Simulation summary

Crystal	System	Theory	Index of refraction n(λ → ∞) at the independent-particle level	Independent-particle birefringence Δn in the long-wavelength limit
tetragonal spinel copper(II) chromite	gap: HSE06, wavelength: 589, thickness: 30	r²SCAN+U with independent particles and HSE06's gap, at long wavelengths	2.37	0.039